| formula | space group | system | theory | remark | result |
|---|---|---|---|---|---|
| amorphous Si₃N₄ with surface densities of 4.3 NH₂ and 4.3 NH per nm² | - | reaction [C5H7O2]* + MoCp2H2 → H* + [C5H7O2]MoH(C5H5)2 (MoCp2H2 = bis(cyclopentadienyl)dihydridomolybdenum) at a full inhibitor layer of acetylacetone (enol) (bound by Hacac + NH2* → C5H7O2* + NH3; 3.4 per nm²), less one molecule per cell,, surface cell area 1.16 nm² | HSE06-D3(BJ)//r²SCAN+rVV10 | not checked against measurements; its edge-sharing tetrahedra may be unusually reactive; one patch of a glass that a learned potential made; the slab has a lower form | reaction energy with the products still adsorbed, referenced to the separated reactants 0.25 eV |
| gas-phase protolysis Ti(N(CH3)2)4 + CH3OH → Ti(N(CH3)2)3(CH3O) + HN(CH3)2 | - | - | ωB97X-D3(BJ) | - | d(Ti–O) of the new bond in the first product 1.82 Å; Mayer bond index for the Ti-O bond formed in the first product 0.89; Hirshfeld charge of Ti in the first product 0.53 e; H-N distance (new bond, second product) 1.01 Å; Mayer bond order of the new H-N bond in the second product 0.98 |
| B–O bond cleavage in the borosilicate glass cluster model [B(OH)₂F-OSiH₃]⁻ by OH⁻ in aqueous solution | - | 1 M etchant, +3 explicit H2O, dissociative route | r²SCAN-D4/SMD//B3LYP-D4 | this method missed its lab check; continuum solvation is poor at so high a charge | Gibbs free energy of the reactant complex relative to the separated reactants at 25 °C 27.6 kJ/mol; Gibbs energy of the first transition state relative to the separated reactants (B-O breaks, 25 °C) 63.8 kJ/mol; Gibbs free energy of the intermediate (bond cleaved, nothing in its place) relative to the separated reactants at 25 °C 26.0 kJ/mol; relative free energy ΔG of transition state 2 (B–O bond making accompanied by 2 H transfers) at 25 °C with the separated reactants taken as zero 63.1 kJ/mol; Gibbs free energy of the product complex relative to the separated reactants at 25 °C 1.4 kJ/mol |
| amorphous InGaZnO4 of low density (5.53 g/cm³) | - | In atom (bonded to 5 O and 1 H; to 6 O without the defect; 1.95 Å from the defect) at interstitial H (charge -1; as H on metal; nearest metals Zn at 1.8 Å, In at 1.9 Å, Ga at 2.6 Å, Zn at 2.7 Å and Ga at 3.4 Å) | LAK on r²SCAN geometries | such values missed their lab check, which had only other elements; a learned potential made the glass; usually not the lowest form at this charge | C_Q (e²qQ/h) of ¹¹⁵In 200 MHz |
| BaRu₂P₂ | I4/mmm | cell and coordinates from the r²SCAN meta-GGA | r²SCAN + Boltzmann transport with a constant mean free path | not checked against measurements | three-axis-averaged transverse orbital Δρ/ρ(0) at Bℓ = 100 T nm (ℓ the mean free path) 0.39 %; three-axis-averaged transverse orbital Δρ/ρ(0) at Bℓ = 1000 T nm (ℓ the mean free path) 23 %; orbital contribution to the longitudinal magnetoresistance at Bλ = 100 T nm, averaged over x, y and z 0.12 %; orbital contribution to the longitudinal magnetoresistance at Bλ = 1000 T nm, averaged over x, y and z 4.7 % |
| the reaction MoO(OH)* + H* → MoO* + H2O* on Mo/N-terminated β-Mo2N(001) | - | - | RPBE//rev-vdW-DF2 | the program warned about an electronic state; the saddle is only one stage's, and another may be higher; DFT didn't follow the whole path | barrier height from the separately adsorbed reactants 2.26 eV |
| bare (111)-oriented rhodium surface | - | surface Rh atom (bonded to 9 Rh, and to Cl of the adsorbate; level with the adsorbate-free surface's top heavy atom; one of 4 alike) beside reacted NbCl5 (split into Cl4Nb (on Rh) and Cl (on Rh)), surface coverage 1.01 nm⁻² | PBEsol ΔSCF on r²SCAN+rVV10 geometries | its lab check passed, but had no case like this; other products may be lower | Rh 3d5/2 BE (vs. EF, one-point calibration to experiment) 306.91 eV; EB(Rh 3d5/2) − EB(substrate Rh 3d5/2) -0.31 eV |
| Ru in place of one Co atom 0.2 Å below the Al/Co-terminated CoAl(110) surface | - | - | r²SCAN+rVV10 on rescaled rev-vdW-DF2 geometries | the same calculation in rev-vdW-DF2 missed its lab check on pure metals; the slab may have a lower magnetic state; run without spin, though it may be magnetic | Ru-on-Co substitutional formation energy E_form with chemical potentials from the elemental solids (Co ferromagnetic) -0.36 eV; solute segregation energy (zero at the corresponding site 4.1 Å deep, negative where this site is more stable) -0.03 eV |
| elementary step cyclo[CH₂CH₂CH₂CH₂CH₂]_ads → cyclo[CH₂CH₂CH₂CH₂CH]_ads + H_ads at the Al-terminated RuAl(100) surface | - | - | harmonic transition-state theory on RPBE//rev-vdW-DF2 | the reactant is unbound in this method, so this means little | log10(k1/s⁻¹), forward step, T = 200 °C -3.3; log10(k1/s⁻¹), forward step, T = 300 °C -0.7; log10(k1/s⁻¹), forward step, T = 400 °C 1.1 |
| gaseous NiBr⁺ | - | triplet, cation of: nickel monobromide | ωB97M-V//ωB97X-D3(BJ) | the singlet is spin-contaminated, so the true gap is probably about twice this; a ground state's spin is unsure | singlet–triplet splitting ΔEST (singlet minus triplet, no ZPE) 0.43 eV |
| shorted MIM capacitor with a wurtzite Al₀.₆₇Sc₀.₃₃N(0001) dielectric and Al(111) electrodes | - | 8 cation layers thick, ordered alloy with minority cations in zigzag chains, fcc Al strained to match the film, abrupt interfaces, single domain | r²SCAN+rVV10 | not checked against measurements | mean out-of-plane polar shift between the cation and anion sublattices in the bulk 0.50 Å |
| amorphous InGaZnO_x (In/Ga/Zn molar ratio 3/1/2) | - | O atom (bonded to 3 In and 1 Ga; 2.59 Å from the defect) at an O vacancy holding one H (charge -1; as H on metal; the missing O was bonded to 4 In; nearest metals In at 1.9 Å, In at 2.0 Å, In at 2.3 Å, In at 2.3 Å and Ga at 3.5 Å) | r²SCAN | not checked against measurements; a learned potential made the glass; metals trap two of the electrons, and in HSE06 such forms are almost never as stable as charge +1; without the cell's charged background, about 0.2 eV higher per unit of positive charge; with the core hole its sign may differ | initial-state O 1s core-level shift (CLS) from the mean O binding energy in the defect-free film 0.49 eV; O 1s binding energy shift without final-state effects, relative to the same atom in the absence of the defect -0.12 eV |
| Mo (110), bare | - | reaction C5H13O2Si* + H2O → C5H14O2Si + OH* at a full inhibitor layer of trimethoxy(propyl)silane (bound by Si(nPr)(OMe)3 → SiC5H13O2* + CH2O* + ½ H2; 2.0 per nm²), surface cell area 1.54 nm² | r²SCAN+rVV10 | this method missed its lab check on layers' densities and losses; other bonds change too | reaction energy with the products still adsorbed, referenced to the separated reactants -0.89 eV; net reaction energy with reactants and products at infinite separation 0.65 eV; desorption energy of the gaseous by-product 1.54 eV |
| amorphous GeS2 | - | reaction Ge-S + HF → Ge-F + H-S of one molecule with one Ge-S bond, at one 2.26 Å bond picked as typical, with the attacked Ge bonded to 4 S, and the leaving S to 2 Ge at an angle of 82° to the bond | r²SCAN+rVV10 | a learned potential made the glass | ZPVE contribution to the reactant-complex energy (w.r.t. the infinitely separated molecule and glass) 0.06 eV; zero-point correction to ETS, with the free gas and the empty glass as reference -0.05 eV; ZPE(products) − ZPE(free reactant molecule) − ZPE(empty glass) 0.03 eV |
| amorphous In-Ga-O with In:Ga = 2:1 | - | In atom (bonded to 6 O; 2.38 Å from the defect) at an O vacancy holding two H (charge +2; as one H on metal and a hydroxyl; the missing O was bonded to 4 In; nearest metals In at 2.1 Å, In at 2.2 Å, In at 2.3 Å, In at 2.6 Å and In at 3.6 Å) | HSE06 on r²SCAN geometries | such values missed their lab check, which had only other elements; a learned potential made the glass; the sign means little, as η is near 1 | C_Q (e²qQ/h) of ¹¹⁵In -134 MHz |
| Ir(CH₂CHCH₂)(CO)₃ adsorbed on Ir(211) already carrying 5.5 H adatoms per square nanometre | - | supercell area of 1.82 nm² | rev-vdW-DF2 | this method missed its lab check on clean surfaces; an adsorbed state may be short-lived; only a state on top of the layer, and a chemisorbed one may have been missed; it may split as it lands | surface binding energy of the adsorbate, Eb (negative if bound) -0.51 eV |
| W (110), bare | - | reaction HfCpCl3 → C5H4Cl3Hf* + H* (by C-H scission; HfCpCl3 = trichloro(cyclopentadienyl)hafnium) at a full inhibitor layer of acetic acid (bound by AcOH → C2H3O2* + ½ H2; 7.4 per nm²), surface cell area 1.48 nm² | optB88-vdW//r²SCAN+rVV10 | not checked against measurements; from a constrained structure, not a true saddle; the inhibitors move aside, over an unknown barrier | saddle-point energy relative to the isolated reactants 4.88 eV; Ea from the adsorbed state 5.58 eV; ΔETS = ETS(with inhibitor) − ETS(without inhibitor), best site on each surface 7.09 eV |
| the reaction CHOH* → HCO* + H* on Si-terminated C54-TiSi2(111) | - | - | harmonic transition-state theory on RPBE//rev-vdW-DF2 | - | log10(k1/s⁻¹), forward step, T = 200 °C 9.0; log10(k1/s⁻¹), forward step, T = 300 °C 9.7; log10(k1/s⁻¹), forward step, T = 400 °C 10.2; 300 °C reverse rate constant per site at unit coverages, log10(k/s⁻¹) 3.4 |
| wurtzite-type AlN with zinc substituted on 8.33% and tantalum on 4.17% of the cation sites | - | relaxed lattice parameters and positions (zero stress), one Al₄₂Zn₄Ta₂N₄₈ SQS, no configurational averaging | GGA-PBEsol | not checked against measurements | unit-cell parameter a 3.139 Å; lattice constant c 5.017 Å |
| fcc copper bicrystal with a Σ3 [11̄0] asymmetric tilt boundary joining (554̄) and (1̄1̄8) planes | - | - | r²SCAN | not checked against measurements | interfacial work of separation 2.85 J m⁻² |
| gas-phase reaction Al(CH3CH(CH2)CH3)2(MeCp) → Al(CH3CH(CH2)CH3)(CH3CHCH2)(MeCp) + CH3 | - | - | PBE0-D3(BJ) | not checked against measurements | ΔHr(T = 298 K) 320.0 kJ/mol; entropy change of the reaction at 298 K and 1 bar 171 J/(mol K) |
| gaseous SnBr2I | - | name: dibromoiodotin | binary-encounter-Bethe (BEB) theory on Hartree-Fock orbitals with an ωB97M-V threshold | not checked against measurements | σ_max (total electron-impact ionization) 16.5 Å²; electron energy at which the ionization cross section peaks 58 eV |
| bare NiAl (110) substrate | - | O atom (bonded to C, and to 2 Al of the surface) of intact adsorbed HCHO, surface coverage 1.08 nm⁻² | r²SCAN ΔSCF on r²SCAN+rVV10 geometries | its lab check passed, but had no case like this | O 1s BE (vs. EF, one-point calibration to experiment) 531.19 eV |
| amorphous InGaZnO_x (In/Ga/Zn molar ratio 4/1/1) | - | In atom (bonded to 4 O and 1 H; to 5 O without the defect; 2.06 Å from the defect) at an O vacancy holding two H (charge 0; as two H on metals; the missing O was bonded to 4 In; nearest metals In at 2.2 Å, In at 2.2 Å, In at 2.2 Å, In at 2.3 Å and In at 3.7 Å) | r²SCAN | such values missed their lab check, which had only other elements; a learned potential made the glass; includes a lasting rearrangement of the glass | C_Q (e²qQ/h) of ¹¹⁵In 291 MHz; EFG asymmetry parameter η 0.65 |